Computed values

- tetragonal Al3GaSc12 (P4/mmm), neutral scandium-site vacancy (site 5 of 5), 32-atom cell, from the pure elements: HSE06 hybrid DFT (remark: doubtful: it includes the strain energy of another functional's geometry) E_form 1.31 eV
- monoclinic Al3Ga4N7 (Cm), neutral gallium-site vacancy (site 4 of 4), 28-atom cell, from the pure elements: r2SCAN+D3(BJ) E_form 7.66 eV
- tetragonal SnCdRb2Te4 (I-42m), neutral fluorine in an interstitial position, 32-atom cell, from the pure elements: r2SCAN meta-GGA (remark: doubtful) E_form -1.89 eV
- monoclinic Ir4Ta3ZrSi4 (Pm), neutral tantalum-site vacancy (next to 6 Ir, 5 Si, 2 Ta and 2 Zr), 24-atom cell, from the pure elements: vdW-DF3-opt1 (remark: doubtful: it includes the strain energy of another functional's geometry) E_form 2.93 eV
- tetragonal InZnAg5 (P4/mmm), neutral silver-site vacancy (11-fold site), 28-atom cell, from the pure elements: MACE-MPA-0 (machine-learned potential) E_form 0.55 eV
- rhombohedral Al3AuSc2 (R-3m), neutral gold-on-scandium antisite defect, 24-atom cell, from the pure elements: PET-OMat-S (machine-learned potential) E_form 0.95 eV
- orthorhombic Al2YLaO6 (Imm2), neutral aluminum-site vacancy, 40-atom cell, from the pure elements: DFT (PBEsol) E_form 12.32 eV
- triclinic Ga3Ca3Si (P-1), neutral calcium-site vacancy (8-fold site), 28-atom cell, from the pure elements: r2SCAN+SOC (remark: doubtful: it includes the strain energy of another functional's geometry) E_form 2.27 eV
- trigonal Al3GaIn2As6 (P31m), neutral indium-on-aluminum antisite defect, 36-atom cell, from the pure elements: r2SCAN+rVV10 (remark: doubtful: it includes the strain energy of another functional's geometry) E_form 0.44 eV
- triclinic GaIn3PAs3 (P1), neutral indium-site vacancy (next to 2 As and 2 P), 32-atom cell, from the pure elements: TPSS (remark: doubtful: it includes the strain energy of another functional's geometry) E_form 3.33 eV
- hexagonal Ba3Na3AsSb2 (P-62m), neutral barium-on-sodium antisite defect, 27-atom cell, from the pure elements: PET-OMat-S (machine-learned potential) E_form 0.07 eV
- triclinic MoTaZr2C4 (P1), neutral hydrogen in an interstitial position, 32-atom cell, from the pure elements: MS-B86bl (remark: doubtful: it includes the strain energy of another functional's geometry) E_form 1.08 eV
- triclinic Sn2Pd13 (P-1), neutral palladium-on-tin antisite defect, 30-atom cell, Pd-rich: r2SCAN+D3(BJ)-ATM (remark: doubtful: it includes the strain energy of another functional's geometry) E_form 0.02 eV
- monoclinic NpSi2 (C2/c), neutral neptunium-site vacancy, 24-atom cell, Si-rich: r2SCAN meta-GGA (remark: doubtful: it includes the strain energy of another functional's geometry) E_form 1.94 eV
- tetragonal AlW6Ta (P4/mmm), neutral aluminum-site vacancy, 32-atom cell, from the pure elements: r2SCAN meta-GGA E_form 3.34 eV
- trigonal Al3MoW2N6 (P3m1), neutral tungsten-site vacancy (site 1 of 2), 48-atom cell, from the pure elements: PET-OMat-S (machine-learned potential) E_form 1.67 eV
- tetragonal IrLaCaSr2 (P4/mmm), neutral strontium-site vacancy, 30-atom cell, from the pure elements: r2SCAN meta-GGA E_form 1.36 eV
- cubic TaFeRa2O6 (Fm-3m), neutral radium-site vacancy, 40-atom cell, from the pure elements: r2SCAN meta-GGA (remark: not the ground state) E_form 8.80 eV
- cubic IrScBa2O6 (Fm-3m), neutral interstitial barium, 30-atom cell, from the pure elements: BEEF-vdW (remark: doubtful: it includes the strain energy of another functional's geometry) E_form 8.21 eV
- In3AlN4 (Pm), neutral Al vacancy (site 1 of 2), 32-atom cell, from the pure elements: HSE06 hybrid DFT E_form 9.07 eV
- tetragonal Bi3SnIn12 (P4/mmm), neutral tin-on-bismuth antisite defect (site 1 of 2), 32-atom cell, from the pure elements: r2SCAN meta-GGA (remark: doubtful: it relaxed to a cell whose proportions differ from the given one's by over 8%) E_form 0.16 eV
- rhombohedral ZnHg2CdS4 (R3m), neutral sulfur-site vacancy (next to 1 Hg and 3 Zn), 32-atom cell, from the pure elements: rMS-RPBEl (remark: doubtful: it includes the strain energy of another functional's geometry) E_form 1.48 eV
- Mg3Ag2Al7 (R-3m), neutral Al-on-Ag antisite, 48-atom cell, from the pure elements: PBEsol+D3(BJ) (remark: doubtful: it includes the strain energy of another functional's geometry) E_form 0.72 eV
- monoclinic SnSrO3 (P2_1/m), neutral hydrogen in an interstitial position, 30-atom cell, from the pure elements: r2SCAN+rVV10 E_form 0.60 eV
- ZrTaS2Te2 (P3m1), neutral Te vacancy (next to 3 Ta), 24-atom cell, from the pure elements: HSE06+D3(BJ) (remark: doubtful: it includes the strain energy of another functional's geometry) E_form 1.88 eV
- Ga2SeS, neutral gallium-site vacancy (next to 1 Ga, 2 S and 1 Se) in a sheet, 32-atom cell, from the pure elements: r2SCAN meta-GGA E_form 3.06 eV
- orthorhombic AlIn2N2As (Imm2), neutral fluorine in an interstitial position, 30-atom cell, from the pure elements: r2SCAN meta-GGA E_form -2.61 eV
- Ti3AlB4 (Pmmm), neutral B vacancy (8-fold site), 32-atom cell, from the pure elements: HSE06 hybrid DFT (remark: doubtful: it includes the strain energy of another functional's geometry) E_form 3.07 eV
- monoclinic Ir2Fe (P2_1/m), neutral iron-site vacancy, 24-atom cell, Ir-rich: HSE06 hybrid DFT (remark: doubtful: it includes the strain energy of another functional's geometry) E_form 1.88 eV
- Mg2Pb5S7 (C2/m), neutral S interstitial, 42-atom cell, from the pure elements: HSE06 hybrid DFT (remark: doubtful: it includes the strain energy of another functional's geometry) E_form 1.63 eV
- rhombohedral ReIn6O12 (R-3), neutral oxygen-site vacancy (3-fold site), 38-atom cell, from the pure elements: MACE-MPA-0 (machine-learned potential) E_form 3.75 eV
- 2H-NbTe2, neutral niobium-site vacancy, 24-atom cell, Te-rich: optB88-vdW (remark: doubtful: it includes the strain energy of another functional's geometry) E_form 1.01 eV